Relaxed structures from a DFT study of interstitial Ti in Al4Sb3As (P-43m)

They can include metastable forms and reference structures, such as a clean host or a free molecule. Learned potentials proposed many of the starting structures, and made any amorphous part.

A periodic cell (Al24As6Sb18Ti, charge +4), relaxed in r2SCAN+rVV10 with forces of up to 0.11 eV/Å left:
49
Lattice="-6.0351 -6.0351 6.0351 -6.0351 6.0351 6.0351 -6.0351 0 -12.0703" pbc="T T T"
Sb -9.052 -0.014 -9.044
Al -7.53 1.471 -7.482
As -5.978 0.085 -6.12
Sb -9.101 -3.013 -5.999
Sb -9.079 3.029 -6.004
Al -10.762 -4.689 -4.664
Al -7.398 -1.317 -4.717
Al -10.682 1.434 -4.621
Al -4.603 1.477 -4.584
Ti -9.015 -2.983 -3.07
Sb -3.052 -0.009 -3.057
Sb -12.056 -2.996 -3.032
Sb -6.097 -3 -3.031
Sb -15.089 -0.009 -3.001
Sb -9.073 -0.027 -3.024
Sb -12.092 3.035 -3.045
Sb -6.062 3.029 -3.013
Al -13.524 1.461 -1.472
Al -10.645 4.572 -1.467
Al -10.719 -1.376 -1.353
Al -4.62 -1.392 -1.426
Al -7.469 1.436 -1.424
Sb -9.022 -3 -0.042
As -6.027 0.042 0.006
As -12.134 0.064 0.04
Sb -9.059 3.034 -0.03
Al -13.517 -1.454 1.438
Al -1.498 -1.458 1.423
Al -7.437 -1.387 1.437
Al -10.61 1.458 1.424
Al -7.496 4.578 1.443
Al -4.586 1.463 1.47
Sb -6.058 -3.022 3.006
Sb -15.102 0.044 3.005
Sb -9.086 -0.014 2.994
Sb -6.053 3.019 3.007
Al -7.521 1.466 4.55
Al -7.537 -4.563 4.562
Al -10.604 -1.476 4.591
Al -4.661 -1.402 4.58
Al -4.6 4.568 4.577
Al -13.442 1.342 4.679
As -6.071 0.041 6.001
Sb -9.095 3.019 5.989
As -6.121 5.988 5.955
Sb -9.042 -3.018 6.072
As -12.005 -0.049 6.088
Al -7.477 -1.385 7.441
Al -10.607 1.473 7.496

A periodic cell (Al24As6Sb18Ti, charge +2, atomic moments summing to 1.4 μB), relaxed in r2SCAN+rVV10 with forces of up to 0.11 eV/Å left:
49
Lattice="-6.0351 -6.0351 6.0351 -6.0351 6.0351 6.0351 -6.0351 0 -12.0703" pbc="T T T"
Al -7.503 1.447 -7.49
As -6.006 0.038 -6.085
Sb -9.092 -3.005 -6.02
Sb -9.062 3.023 -6.04
Al -10.704 -4.679 -4.653
Al -7.45 -1.344 -4.658
Al -10.662 1.456 -4.619
Al -4.592 1.46 -4.601
Sb -12.059 -3.005 -3.023
Ti -9.057 -3.012 -3.032
Sb -6.075 -3.005 -3.028
Sb -9.063 0.027 -3.026
Sb -3.032 0.011 -3.042
Sb -12.096 3.028 -3.033
Al -4.617 -1.395 -1.453
Al -13.533 1.457 -1.455
Al -10.643 4.57 -1.458
Al -10.683 -1.341 -1.403
Al -7.465 1.457 -1.432
Sb -9.04 -3.006 -0.047
As -12.121 0.04 0.032
As -6.03 0.034 0.001
Sb -9.067 3.024 -0.011
Al -13.518 -1.466 1.439
Al -1.49 -1.459 1.427
Al -7.465 -1.405 1.425
Al -10.625 1.45 1.441
Al -7.5 4.579 1.449
Al -4.587 1.47 1.454
Sb -12.068 -3.009 3.014
Sb -6.049 -3.003 3.006
Sb -15.098 -0.003 3.006
Sb -9.065 -0.002 3.002
Sb -3.023 -0.001 3.01
Sb -6.045 3.025 3.011
Al -7.511 -4.56 4.566
Al -10.601 -1.458 4.585
Al -4.629 -1.402 4.582
Al -13.455 1.344 4.636
Al -7.504 1.467 4.563
As -6.06 0.032 6.015
Sb -9.092 3.029 5.989
As -6.095 6.003 5.981
Sb -9.037 -3.007 6.057
As -12.029 -0.035 6.074
Al -7.474 -1.4 7.465
Al -10.613 1.479 7.485
Sb -9.058 0.01 9.052
Al -10.624 -1.451 10.605

A periodic cell (Al24As6Sb18Ti, atomic moments summing to 1.7 μB), relaxed in r2SCAN+rVV10 with forces of up to 0.16 eV/Å left:
49
Lattice="-6.0351 -6.0351 6.0351 -6.0351 6.0351 6.0351 -6.0351 0 -12.0703" pbc="T T T"
Sb -9.052 -0.002 -9.051
Al -7.481 1.43 -7.478
As -6.012 0.004 -6.054
Sb -9.068 -3.008 -6.036
Sb -9.048 3.006 -6.034
Al -10.654 -4.639 -4.612
Al -13.507 -1.426 -4.593
Al -7.439 -1.414 -4.642
Al -10.634 1.438 -4.593
Al -4.581 1.44 -4.592
Al -13.523 4.572 -4.578
Sb -12.075 -3.01 -3.011
Ti -9.047 -3.029 -3.023
Sb -6.03 -3.007 -3.018
Sb -9.05 -0.024 -3.018
Sb -3.012 0.007 -3.016
Sb -12.079 3.005 -3.01
Sb -6.026 3.006 -3.019
Al -16.642 -1.454 -1.442
Al -10.661 -1.414 -1.393
Al -4.595 -1.421 -1.436
Al -13.522 1.439 -1.437
Al -7.469 1.437 -1.436
Al -10.63 4.569 -1.441
Sb -9.036 -3.011 0.004
As -12.089 0.004 0.023
As -6.025 0.021 0.012
Sb -9.056 3.005 0.004
Al -13.507 -1.467 1.445
Al -7.46 -1.428 1.444
Al -7.493 4.577 1.448
Al -10.622 1.432 1.45
Al -4.577 1.467 1.454
Sb -6.032 -3.017 3.02
Sb -15.085 -0.038 3.017
Sb -9.05 -0.002 3.021
Sb -6.031 3.022 3.02
Al -7.482 -4.57 4.588
Al -10.616 -1.461 4.583
Al -4.609 -1.424 4.596
Al -13.484 1.396 4.617
Al -7.487 1.467 4.585
Sb -9.04 -3.013 6.042
As -12.053 -0.02 6.05
As -6.045 0.021 6.032
Sb -9.063 3.022 6.028
As -6.052 6.015 6.026
Al -10.62 1.466 7.485
Sb -9.056 0.008 9.053

A periodic cell (Al24As6Sb18Ti, atomic moments summing to 2.2 μB), relaxed in r2SCAN+rVV10:
49
Lattice="-6.0351 -6.0351 6.0351 -6.0351 6.0351 6.0351 -6.0351 0 -12.0703" pbc="T T T"
Sb -9.043 -0.004 -9.048
Al -7.479 1.462 -7.49
As -6.01 0.049 -6.066
Sb -9.082 -3.006 -6.035
Sb -9.044 3.014 -6.025
Al -10.697 -4.642 -4.654
Al -13.505 -1.421 -4.597
Al -7.424 -1.409 -4.649
Al -10.632 1.443 -4.593
Al -4.579 1.468 -4.599
Sb -12.067 -3.012 -3.029
Ti -9.049 -3.015 -3.018
Sb -6.033 -3.006 -3.005
Sb -15.074 -0.003 -3
Sb -9.052 -0.001 -3.013
Sb -3.026 -0.003 -3.032
Sb -12.073 3.018 -3.016
Al -10.681 -1.416 -1.38
Al -4.595 -1.42 -1.434
Al -7.468 1.445 -1.437
Al -13.523 1.469 -1.431
Al -10.628 4.591 -1.447
Sb -9.02 -3.008 0.002
As -6.019 0.018 0.01
As -12.095 0.05 0.037
Sb -9.057 3.015 -0.008
Al -13.51 -1.443 1.451
Al -7.454 -1.421 1.453
Al -4.573 1.449 1.458
Al -10.625 1.463 1.459
Al -7.487 4.557 1.466
Sb -12.064 -3.016 3.017
Sb -6.035 -3.025 3.021
Sb -15.087 0.005 3.019
Sb -9.059 -0.004 3.016
Sb -6.035 2.998 3.021
Al -7.486 -4.613 4.577
Al -10.589 -1.481 4.598
Al -4.613 -1.42 4.586
Al -7.498 1.451 4.583
Al -4.578 4.556 4.571
Al -13.439 1.394 4.656
Sb -9.019 -3.033 6.048
As -6.048 0.019 6.029
Sb -9.087 3.003 6.031
As -6.067 5.959 5.993
As -12.033 -0.074 6.078
Al -10.618 1.423 7.501
Al -7.511 4.556 7.477

A periodic cell (Al24As6Sb18Ti, charge -2, atomic moments summing to 1.7 μB), relaxed in r2SCAN+rVV10:
49
Lattice="-6.0351 -6.0351 6.0351 -6.0351 6.0351 6.0351 -6.0351 0 -12.0703" pbc="T T T"
Sb -9.043 -0.003 -9.05
Al -7.471 1.454 -7.486
As -6.017 0.031 -6.053
Sb -9.082 -3.007 -6.039
Sb -9.042 3.009 -6.031
Al -10.677 -4.632 -4.634
Al -13.504 -1.419 -4.592
Al -7.439 -1.421 -4.635
Al -10.635 1.447 -4.592
Al -4.579 1.465 -4.604
Sb -12.072 -3.015 -3.028
Ti -9.048 -3.013 -3.02
Sb -6.029 -3.011 -3.007
Sb -15.081 0.004 -3.008
Sb -9.053 0.003 -3.013
Sb -3.02 0.004 -3.026
Sb -12.078 3.015 -3.012
Al -10.666 -1.428 -1.393
Al -4.597 -1.417 -1.439
Al -7.467 1.448 -1.439
Al -13.523 1.465 -1.424
Al -10.631 4.583 -1.444
Sb -9.019 -3.011 0.006
As -12.088 0.03 0.025
As -6.019 0.021 0.01
Sb -9.06 3.01 -0.002
Al -13.507 -1.454 1.45
Al -7.458 -1.42 1.451
Al -10.633 1.453 1.455
Al -4.574 1.452 1.456
Al -7.491 4.563 1.462
Sb -12.057 -3.019 3.017
Sb -6.035 -3.023 3.02
Sb -15.086 -0.011 3.019
Sb -9.057 -0.001 3.019
Sb -6.034 3.008 3.02
Al -7.477 -4.607 4.584
Al -10.594 -1.475 4.598
Al -4.612 -1.418 4.587
Al -13.461 1.403 4.637
Al -7.495 1.455 4.586
Al -4.575 4.564 4.576
Sb -9.021 -3.028 6.046
As -6.048 0.021 6.028
Sb -9.085 3.009 6.03
As -6.054 5.97 6.007
As -12.047 -0.065 6.064
Al -10.627 1.429 7.492
Al -7.506 4.559 7.478

A periodic cell (Al24As6Sb18Ti, charge -2, atomic moments summing to 2.2 μB), relaxed in r2SCAN+rVV10:
49
Lattice="-6.0351 -6.0351 6.0351 -6.0351 6.0351 6.0351 -6.0351 0 -12.0703" pbc="T T T"
Sb -9.04 -0.008 -9.052
Al -7.478 1.474 -7.494
As -6.02 0.058 -6.067
Sb -9.077 -3.014 -6.028
Sb -9.046 3.02 -6.027
Al -10.697 -4.651 -4.645
Al -13.495 -1.429 -4.598
Al -7.431 -1.395 -4.644
Al -10.631 1.44 -4.599
Al -4.588 1.472 -4.6
Sb -12.057 -3.007 -3.026
Ti -9.049 -3.014 -3.02
Sb -6.042 -3.005 -3.007
Sb -15.067 -0.007 -3.004
Sb -9.05 0.01 -3.016
Sb -3.034 -0.008 -3.03
Sb -12.066 3.019 -3.019
Sb -6.036 3.019 -3.009
Al -10.672 -1.397 -1.388
Al -4.605 -1.429 -1.432
Al -7.472 1.44 -1.429
Al -13.515 1.469 -1.428
Al -10.631 4.606 -1.445
Sb -9.026 -3.015 -0.005
As -6.023 0.011 0.013
As -12.084 0.058 0.039
Sb -9.059 3.02 -0.008
Al -13.507 -1.435 1.449
Al -7.462 -1.43 1.447
Al -4.575 1.444 1.454
Al -10.624 1.473 1.465
Al -7.488 4.555 1.471
Sb -6.035 -3.027 3.02
Sb -15.087 0.009 3.019
Sb -9.06 -0.01 3.02
Sb -6.035 2.99 3.021
Al -7.486 -4.615 4.576
Al -10.597 -1.48 4.606
Al -4.604 -1.429 4.592
Al -13.444 1.388 4.65
Al -7.495 1.444 4.589
Al -4.58 4.557 4.565
Sb -9.02 -3.036 6.047
As -6.042 0.01 6.026
Sb -9.084 3.001 6.031
As -6.063 5.961 5.987
As -12.038 -0.074 6.083
Al -10.619 1.421 7.499
Al -7.502 4.556 7.471

A periodic cell (Al24As6Sb18Ti, charge -1, atomic moments summing to 1.4 μB), relaxed in r2SCAN+rVV10:
49
Lattice="-6.0351 -6.0351 6.0351 -6.0351 6.0351 6.0351 -6.0351 0 -12.0703" pbc="T T T"
Al -7.481 1.436 -7.471
Sb -9.066 -3.022 -6.04
As -6.026 -0.001 -6.04
Sb -9.054 3.006 -6.036
Al -10.648 -4.632 -4.606
Al -13.502 -1.426 -4.587
Al -7.455 -1.424 -4.622
Al -10.636 1.441 -4.593
Al -4.587 1.443 -4.592
Sb -12.077 -3.024 -3.013
Ti -9.045 -3.022 -3.022
Sb -9.05 0.001 -3.017
Sb -3.012 0.005 -3.014
Sb -12.081 3.007 -3.016
Sb -6.02 3.008 -3.014
Al -16.644 -1.448 -1.444
Al -10.643 -1.427 -1.411
Al -4.601 -1.423 -1.441
Al -13.514 1.442 -1.436
Al -7.466 1.442 -1.437
Al -10.634 4.566 -1.439
Sb -9.035 -3.024 0.009
As -12.077 -0.005 0.01
As -6.027 0.017 0.012
Sb -9.054 3.005 0.003
Al -13.505 -1.473 1.444
Al -7.467 -1.429 1.44
Al -10.623 1.435 1.443
Al -7.494 4.582 1.447
Al -4.577 1.463 1.45
Sb -6.034 -3.008 3.019
Sb -15.086 -0.037 3.017
Sb -9.048 0.001 3.02
Sb -3.019 -0.001 3.02
Sb -12.061 3.014 3.016
Sb -6.033 3.027 3.019
Al -7.479 -4.573 4.586
Al -10.611 -1.455 4.585
Al -4.602 -1.428 4.601
Al -13.491 1.402 4.612
Al -7.489 1.464 4.59
Sb -9.036 -3.008 6.042
As -12.055 -0.018 6.045
As -6.043 0.017 6.03
Sb -9.067 3.028 6.031
As -6.049 6.017 6.03
Al -10.624 1.462 7.487
Al -7.491 4.578 7.491
Sb -9.054 0.009 9.051

A periodic cell (Al24As6Sb18Ti, charge -1, atomic moments summing to 2 μB), relaxed in r2SCAN+rVV10:
49
Lattice="-6.0351 -6.0351 6.0351 -6.0351 6.0351 6.0351 -6.0351 0 -12.0703" pbc="T T T"
Sb -9.044 -0.004 -9.05
Al -7.472 1.446 -7.492
Al -10.61 4.557 -7.491
As -6.007 0.031 -6.063
Sb -9.079 -3.001 -6.036
Sb -9.039 3.009 -6.03
Al -10.68 -4.635 -4.636
Al -13.506 -1.421 -4.595
Al -7.429 -1.408 -4.644
Al -10.634 1.446 -4.59
Al -4.572 1.456 -4.601
Sb -12.072 -3.006 -3.026
Ti -9.049 -3.016 -3.018
Sb -6.03 -3.002 -3.008
Sb -15.087 0.002 -3.009
Sb -9.051 -0.006 -3.014
Sb -3.016 0.002 -3.023
Sb -12.08 3.016 -3.008
Al -10.674 -1.414 -1.386
Al -4.597 -1.418 -1.436
Al -7.468 1.448 -1.438
Al -13.531 1.456 -1.429
Al -10.627 4.588 -1.447
Sb -9.024 -3.004 0.005
As -12.095 0.032 0.03
As -6.02 0.026 0.011
Sb -9.064 3.01 0.002
Al -7.456 -1.423 1.45
Al -13.509 -1.447 1.45
Al -10.632 1.445 1.462
Al -4.572 1.458 1.458
Al -7.491 4.558 1.461
Sb -12.058 -3.02 3.012
Sb -6.032 -3.026 3.019
Sb -15.085 -0.013 3.017
Sb -9.058 -0.004 3.021
Sb -6.033 3.003 3.02
Al -7.476 -4.6 4.585
Al -10.598 -1.481 4.596
Al -4.612 -1.42 4.59
Al -13.458 1.401 4.639
Al -7.496 1.461 4.582
Sb -9.022 -3.032 6.045
As -6.049 0.027 6.029
Sb -9.082 3.005 6.028
As -6.055 5.97 6.008
As -12.048 -0.064 6.064
Al -10.626 1.435 7.49
Al -7.504 4.554 7.479

A periodic cell (Al24As6Sb18Ti, charge +1, atomic moments summing to 2 μB), relaxed in r2SCAN+rVV10:
49
Lattice="-6.0351 -6.0351 6.0351 -6.0351 6.0351 6.0351 -6.0351 0 -12.0703" pbc="T T T"
Al -7.509 1.451 -7.486
Sb -9.079 -3.005 -6.064
As -6.029 0.027 -6.066
Sb -9.066 3.027 -6.04
Al -10.69 -4.627 -4.646
Al -7.452 -1.399 -4.645
Al -10.653 1.456 -4.612
Al -4.604 1.456 -4.592
Sb -12.101 -3.006 -3.028
Ti -9.061 -3.008 -3.031
Sb -6.024 -3.005 -3.028
Sb -9.062 0.026 -3.029
Sb -3.033 0.009 -3.035
Sb -12.084 3.027 -3.03
Al -13.524 1.455 -1.464
Al -10.64 4.586 -1.456
Al -10.672 -1.399 -1.413
Al -4.599 -1.413 -1.442
Al -7.474 1.456 -1.443
Sb -9.048 -3.007 0.007
As -12.098 0.026 0.009
As -6.035 0.025 -0.001
As -0.041 -0.016 -0.036
Sb -9.061 3.027 -0.016
Al -13.521 -1.451 1.436
Al -7.467 -1.415 1.44
Al -1.475 -1.449 1.44
Al -10.618 1.452 1.43
Al -4.59 1.469 1.447
Al -7.498 4.587 1.446
Sb -12.076 -3.007 3.012
Sb -6.046 -3.009 3.008
Sb -15.098 -0.005 3.006
Sb -9.062 0.008 3.005
Sb -3.029 0.008 3.01
Sb -6.046 3.025 3.009
Al -7.507 -4.569 4.566
Al -10.616 -1.447 4.576
Al -4.625 -1.413 4.574
Al -13.473 1.409 4.625
Al -7.503 1.469 4.57
Sb -9.053 -3.008 6.032
As -6.058 0.025 6.017
Sb -9.075 3.027 6.018
As -12.053 -0.015 6.051
Al -7.492 -1.414 7.458
Al -10.621 1.466 7.485
Sb -9.059 0.008 9.049
Al -10.628 -1.447 10.605

A periodic cell (Al24As6Sb18Ti, charge +3, atomic moments summing to 0.8 μB), relaxed in r2SCAN+rVV10 with forces of up to 0.11 eV/Å left:
49
Lattice="-6.0351 -6.0351 6.0351 -6.0351 6.0351 6.0351 -6.0351 0 -12.0703" pbc="T T T"
Al -7.511 1.455 -7.477
As -6.01 0.041 -6.085
Sb -9.107 -3.019 -6.011
Sb -9.067 3.033 -6.025
Al -10.755 -4.69 -4.694
Al -7.459 -1.338 -4.66
Al -10.679 1.46 -4.629
Al -4.612 1.463 -4.595
Sb -3.053 -0.001 -3.05
Sb -12.045 -3.011 -3.028
Ti -9.053 -3.007 -3.042
Sb -6.091 -3.017 -3.023
Sb -15.082 -0.002 -3.011
Sb -9.07 0.033 -3.028
Sb -12.092 3.038 -3.037
Al -13.523 1.459 -1.461
Al -10.643 4.588 -1.466
Al -4.629 -1.396 -1.441
Al -10.677 -1.337 -1.396
Al -7.46 1.458 -1.425
Sb -9.035 -3.013 -0.047
As -12.125 0.043 0.033
As -6.033 0.037 0.004
Sb -9.068 3.034 -0.027
Al -1.504 -1.464 1.43
Al -13.523 -1.45 1.446
Al -7.456 -1.402 1.428
Al -10.621 1.454 1.426
Al -4.588 1.466 1.46
Al -7.508 4.573 1.453
Sb -12.081 -2.999 3.019
Sb -6.052 -3.01 3.007
Sb -9.073 -0.004 2.994
Sb -3.021 0.001 3.019
Sb -15.101 0.05 3.005
Sb -6.051 3.02 3.008
Al -7.529 -4.561 4.557
Al -10.595 -1.465 4.584
Al -4.641 -1.399 4.583
Al -7.514 1.467 4.558
Al -4.59 4.575 4.563
Al -13.424 1.345 4.682
As -6.066 0.037 6.009
Sb -9.1 3.023 5.988
As -6.125 5.977 5.953
Sb -9.039 -3.012 6.064
As -12.011 -0.06 6.096
Al -7.468 -1.4 7.454
Al -10.609 1.473 7.496

A periodic cell (Al48As12Sb36Ti, atomic moments summing to 1.7 μB), relaxed in r2SCAN+rVV10:
97
Lattice="6.0351 12.0703 6.0351 6.0351 6.0351 -12.0703 -6.0351 12.0703 -6.0351" pbc="T T T"
Sb 0.005 15.092 -15.079
Al 4.577 13.529 -13.525
Al 1.437 16.664 -13.496
Sb 3.021 9.052 -12.061
As 0.002 12.071 -12.066
Sb 3.016 15.086 -12.067
As -0.009 18.091 -12.056
Sb 3.003 21.108 -12.051
Al 4.589 10.645 -10.631
Al 1.452 13.517 -10.622
Al -1.453 16.654 -10.614
Al 4.582 16.655 -10.617
Al 1.426 19.537 -10.614
Al 4.601 22.703 -10.626
Sb 3.022 6.042 -9.052
Sb 3.019 12.064 -9.05
Sb 9.045 12.066 -9.059
Sb 0.006 15.08 -9.054
Sb 6.032 15.073 -9.051
Sb 3.025 18.103 -9.062
Sb 3.018 24.133 -9.057
Sb 6.022 9.043 -9.049
Sb -3.02 12.077 -9.048
Sb 6.035 21.119 -9.047
Al 4.587 7.472 -7.46
Al 1.453 10.619 -7.49
Al -1.426 13.507 -7.485
Al 4.579 13.521 -7.487
Al 1.464 16.66 -7.506
Al 7.473 16.656 -7.486
Al 4.582 19.551 -7.484
Al 1.444 22.693 -7.486
Al 7.484 22.701 -7.479
Al 4.589 25.584 -7.483
Al 7.429 10.674 -7.431
As 0.033 18.119 -6.075
As 12.044 18.076 -6.058
As 0.002 6.036 -6.032
Sb 3.015 9.046 -6.03
Sb -3.01 9.056 -6.031
As 0.012 12.056 -6.043
As 5.997 12.084 -5.999
Sb -3.015 15.078 -6.049
Sb 3.019 15.087 -6.044
Sb 9.047 15.074 -6.042
As 6.033 18.103 -6.035
Sb 3.021 21.126 -6.032
Sb 3.02 27.155 -6.039
Al 1.446 7.482 -4.583
Al -1.426 10.627 -4.597
Al 4.565 10.624 -4.571
Al -4.629 13.475 -4.627
Al 1.457 13.503 -4.612
Al 7.479 13.521 -4.578
Al 10.609 16.648 -4.58
Al -1.399 16.711 -4.643
Al 4.585 16.657 -4.592
Al 1.455 19.555 -4.593
Al 7.478 19.555 -4.587
Al 4.588 22.704 -4.584
Sb 0.007 3.017 -3.015
Sb -3.015 6.029 -3.013
Sb 3.017 6.029 -3.015
Sb 0.001 9.05 -3.016
Sb 6.029 9.053 -3.018
Sb -3.018 12.049 -3.018
Sb 3.007 12.068 -3.012
Ti -3.014 15.087 -3.018
Sb 0.019 15.074 -3.035
Sb 6.038 15.091 -3.013
Sb 3.013 18.098 -3.018
Sb -0.006 21.11 -3.024
Sb 6.03 21.119 -3.015
Al 4.585 7.487 -1.46
Al 1.455 10.619 -1.455
Al 4.586 13.515 -1.455
Al 1.453 22.684 -1.461
Al 1.436 4.611 -1.447
Al -1.409 13.479 -1.412
Al 1.443 16.669 -1.439
Al 7.485 16.668 -1.446
Al -1.438 19.539 -1.44
Al 4.587 19.549 -1.448
As -0.014 6.043 -0.012
Sb 3.02 9.038 -0.004
As 0.021 12.044 0.019
As 6.035 12.068 -0.003
Sb 3.019 15.084 -0.004
As 0.015 18.113 0.015
Al 1.431 7.481 1.43
Al 4.585 10.622 1.438
Al 7.482 13.52 1.442
Al 4.588 16.665 1.447
Al 1.451 13.523 1.451
Al 1.46 19.564 1.46
Sb 3.016 12.062 3.017
Al 4.577 13.526 4.578

A periodic cell (Al48As12Sb36Ti, charge +2, atomic moments summing to 1.5 μB), relaxed in r2SCAN+rVV10:
97
Lattice="6.0351 12.0703 6.0351 6.0351 6.0351 -12.0703 -6.0351 12.0703 -6.0351" pbc="T T T"
Al 1.386 19.486 -16.713
Sb 0.001 15.088 -15.09
Al 1.416 16.647 -13.491
Al 4.638 19.487 -13.46
As -0.001 12.071 -12.071
Sb 3.016 15.091 -12.071
As -0.015 18.09 -12.057
Sb 3.013 21.134 -12.063
Al 4.573 10.641 -10.658
Al 1.443 13.511 -10.629
Al -1.469 16.633 -10.618
Al 4.586 16.639 -10.614
Al 1.423 19.529 -10.622
Al 4.618 22.712 -10.609
Sb 6.024 9.061 -9.052
Sb 3.019 12.064 -9.057
Sb -0.003 15.082 -9.052
Sb 3.034 18.118 -9.063
Sb 3.02 24.135 -9.055
Sb 6.05 15.079 -9.049
Sb 6.036 21.12 -9.047
Al 4.58 7.453 -7.464
Al 1.451 10.598 -7.504
Al -1.43 13.489 -7.489
Al 4.557 13.543 -7.498
Al 1.466 16.651 -7.512
Al 7.483 16.663 -7.482
Al 4.59 19.559 -7.472
Al 1.454 22.698 -7.475
Al 7.479 22.698 -7.478
Al 4.592 25.584 -7.483
Al 7.371 10.676 -7.377
As 0.013 12.055 -6.051
Sb 9.049 15.077 -6.052
As 0.056 18.173 -6.095
As 0 6.034 -6.036
Sb 3.018 9.046 -6.039
As 5.984 12.133 -5.986
Sb -3.014 15.096 -6.039
Sb 3.009 15.104 -6.023
As 6.036 18.102 -6.037
Sb 3.026 21.136 -6.033
Sb 9.044 21.116 -6.037
Al -1.336 16.723 -4.707
Al 1.441 7.476 -4.592
Al -1.421 10.61 -4.62
Al 4.559 10.619 -4.574
Al 1.447 13.495 -4.613
Al 7.5 13.544 -4.56
Al 10.61 16.638 -4.583
Al 4.596 16.663 -4.583
Al 1.477 19.58 -4.569
Al 7.477 19.551 -4.587
Al 4.592 22.702 -4.584
Sb 3.012 6.028 -3.016
Sb -0.001 9.055 -3.019
Sb 6.048 9.072 -3.029
Sb -3.018 12.049 -3.02
Sb 3.008 12.084 -3.004
Ti -3.018 15.09 -3.02
Sb 0 15.099 -3.025
Sb 6.037 15.1 -3.01
Sb -3.014 18.058 -3.019
Sb 3.016 18.099 -3.015
Sb 9.054 18.105 -3.027
Sb -0.016 21.112 -3.022
Sb 6.022 21.112 -3.025
Sb 3.007 24.14 -3.017
Al 1.414 4.604 -1.459
Al -1.467 7.489 -1.466
Al 4.572 7.51 -1.482
Al 1.459 10.603 -1.451
Al 1.453 22.673 -1.461
Al 4.598 13.523 -1.446
Al 1.457 16.676 -1.42
Al 7.486 16.666 -1.443
Al -1.43 19.538 -1.43
Al 4.587 19.548 -1.443
As -0.014 6.043 -0.014
Sb 3.022 9.043 0.014
As 0.035 12.044 0.032
As 6.034 12.067 0
Sb 3.022 15.086 -0.002
Sb 9.047 15.078 -0.013
As 0.011 18.11 0.012
Sb 3.015 21.122 0
Al 1.431 7.465 1.43
Al 4.589 10.628 1.448
Al 7.483 13.516 1.441
Al 4.59 16.663 1.443
Al 1.465 13.535 1.465
Al 1.461 19.559 1.461
Sb 3.016 12.065 3.016
Sb 6.034 15.082 3.008
Sb 3.015 18.094 3.015
Al 4.569 13.533 4.569
As 6 12.041 5.999

A periodic cell (Al48As12Sb36Ti, charge +1, atomic moments summing to 2 μB), relaxed in r2SCAN+rVV10:
97
Lattice="6.0351 12.0703 6.0351 6.0351 6.0351 -12.0703 -6.0351 12.0703 -6.0351" pbc="T T T"
Sb 0.001 15.09 -15.083
Al 1.431 16.659 -13.5
Sb 3.015 9.056 -12.068
As 0 12.07 -12.069
Sb 3.014 15.09 -12.07
As -0.01 18.097 -12.058
Sb 3.019 21.123 -12.06
Al 4.585 10.639 -10.641
Al 1.445 13.516 -10.626
Al -1.46 16.646 -10.616
Al 4.581 16.646 -10.612
Al 1.433 19.539 -10.623
Al 4.604 22.708 -10.621
Sb 3.017 6.038 -9.051
Sb 6.022 9.054 -9.054
Sb -3.016 12.074 -9.053
Sb 3.02 12.07 -9.058
Sb -0.001 15.084 -9.052
Sb 6.039 15.084 -9.051
Sb 3.021 18.111 -9.056
Sb 0.005 21.125 -9.056
Sb 6.033 21.125 -9.052
Sb 3.022 24.138 -9.053
Al 4.586 7.467 -7.467
Al 1.456 10.611 -7.495
Al -1.433 13.503 -7.483
Al 4.575 13.527 -7.489
Al 1.458 16.649 -7.496
Al 7.482 16.66 -7.482
Al 4.589 19.555 -7.48
Al 1.45 22.694 -7.481
Al 7.48 22.696 -7.48
Al 4.589 25.587 -7.48
Al 7.434 10.671 -7.435
As 0.029 18.13 -6.062
As 0 6.035 -6.036
Sb 3.018 9.049 -6.035
Sb -3.013 9.054 -6.034
As 0.012 12.061 -6.046
As 6.009 12.095 -6.008
Sb -3.022 15.089 -6.049
Sb 3.015 15.092 -6.03
Sb 9.051 15.084 -6.041
As 6.035 18.104 -6.035
Sb 3.021 21.128 -6.038
Al 1.444 7.481 -4.59
Al -1.43 10.625 -4.605
Al 4.576 10.613 -4.578
Al -4.639 13.469 -4.638
Al 1.448 13.503 -4.604
Al 7.492 13.528 -4.574
Al 10.611 16.646 -4.578
Al -1.4 16.705 -4.639
Al 4.59 16.659 -4.586
Al 1.462 19.564 -4.58
Al 7.481 19.554 -4.587
Al 4.589 22.695 -4.588
Sb 0.003 3.021 -3.02
Sb 3.013 6.035 -3.017
Sb -0.001 9.056 -3.022
Sb -3.018 12.059 -3.018
Sb 3.015 12.075 -3.016
Ti -3.018 15.088 -3.019
Sb 0.012 15.089 -3.019
Sb 6.034 15.093 -3.015
Sb 3.017 18.103 -3.015
Sb -0.005 21.12 -3.02
Sb 6.032 21.121 -3.021
Al 1.429 4.605 -1.45
Al -1.458 7.491 -1.458
Al 4.581 7.491 -1.46
Al 1.458 10.612 -1.455
Al 1.458 22.681 -1.459
Al -1.398 13.469 -1.4
Al 4.59 13.52 -1.448
Al 1.45 16.672 -1.431
Al 7.483 16.66 -1.444
Al -1.433 19.553 -1.433
Al 4.589 19.552 -1.447
As -0.01 6.046 -0.009
Sb 3.021 9.05 0.002
As 0.028 12.044 0.028
As 6.036 12.069 -0.001
Sb 3.02 15.09 -0.002
Sb 9.05 15.085 -0.003
As 0.009 18.114 0.008
Al 1.433 7.484 1.431
Al 4.589 10.624 1.445
Al 7.483 13.518 1.446
Al 4.59 16.661 1.446
Al 1.46 13.53 1.459
Al 1.457 19.561 1.458
Sb 3.017 6.047 3.015
Sb 3.018 12.065 3.017
Sb 3.017 18.101 3.018
Al 4.576 13.531 4.576
As 6.007 12.042 6.007
